With ωB97M-V//r²SCAN+rVV10, we obtain for the reaction O-H* + Si(nPr)(OMe)3 → O-Si(OMe)3* + C3H8 (first ligand exchange) on α-cristobalite SiO2(101) with 4.9 single silanols per nm² (1.63 nm² cell) (remark: not checked against measurements) an adsorption energy prior to reaction, negative for binding of -1.16 eV, an E(separated products) − E(separated reactants) of -1.96 eV, a reaction energy ΔE, separated reactants → separated products, at the most favorable site found of -2.10 eV, an energy of the adsorbed products relative to the separated reactants, before desorption of -2.11 eV and an energy needed to release the adsorbed product into the gas phase of 0.15 eV. Calculations on the reaction H2(g) + Cl* → H* + HCl(g) (exchange with a surface group; the two bonds swap partners) at a surface Si atom on Cl-covered Si(001)-2×1, strained by −3.0% in its plane (2.22 nm² cell) with ωB97M-V//r²SCAN+rVV10 with a CCSD(T) cluster correction (remark: not checked against measurements) yield an adsorption energy prior to reaction, negative for binding of -0.04 eV, an E(separated products) − E(separated reactants) of 0.67 eV, an energy of the adsorbed products relative to the separated reactants, before desorption of 0.51 eV and an energy needed to release the adsorbed product into the gas phase of 0.16 eV.